amorphous phase of In-Ga-Zn-O with 10:1:1 cation stoichiometry, In atom (with a share of the trapped electrons; neighbours O at 2.09, 2.10, 2.10 and 2.32 Å; nearest metal In at 3.02 Å; 2.13 Å from the defect) at an O vacancy holding one H (charge -1; as H on metal; the missing O was bonded to 2 In and 1 Ga; nearest metals In at 1.6 Å, In at 2.1 Å, Ga at 2.4 Å, Zn at 3.6 Å and In at 3.9 Å) by HSE06 on r2SCAN geometries (remark: such values missed their lab check, which had only other elements; a learned potential made the glass; it may ionize in a larger cell; metals trap two of the electrons, and in HSE06 such forms are almost never as stable as charge +1) -> ¹¹⁵In quadrupole coupling C_Q (eQV_zz/h) 128 MHz, asymmetry ηQ of the quadrupole coupling tensor 0.73
amorphous In-Zn-O with In:Zn = 2:1, In atom (with a share of the trapped electrons; neighbours O at 2.07, 2.16, 2.26, 2.37 and 2.39 Å; nearest metal In at 2.94 Å; 6.71 Å from the defect) at an O vacancy holding one H (charge -1; as H on metal; the missing O was bonded to 3 In and 1 Zn; nearest metals In at 1.8 Å, In at 2.3 Å, Zn at 2.7 Å, In at 3.7 Å and In at 3.8 Å) by HSE06 on r2SCAN geometries (remark: such values missed their lab check, which had only other elements; a learned potential made the glass; it may ionize in a larger cell; metals trap two of the electrons, and in HSE06 such forms are almost never as stable as charge +1) -> ¹¹⁵In quadrupole coupling C_Q (eQV_zz/h) 251 MHz, asymmetry ηQ of the quadrupole coupling tensor 0.56